DFT results

| crystal | space group | functional | compression modulus [GPa] |
|---|---|---|---|
| monoclinic SrAsH | P2₁/m | PET-OMat-S (machine-learned potential) | 33 |
| Ca4InSb | P4/mmm | PET-MAD-S 1.6 (machine-learned potential) | 32 |
| tetragonal Al₂La₃ | P4/mbm | PET-OMat-S (machine-learned potential) | 43 |
| cubic In₃Se₄ | Fd-3m | PBEsol | 52 |
| monoclinic ordered In₀.₈Al₀.₂As₀.₆Sb₀.₄ | Cm | PBEsol | 52 |
| Fe5Rh3 | Im-3m | PET-OMat-S (machine-learned potential) | 188 |
| Ti4VBi2 | I4/mcm | MACE-MPA-0 (machine-learned potential) | 80 |
| orthorhombic GaAlPt₃Ag | Pmc2₁ | SevenNet-l3i5 (machine-learned potential) | 167 |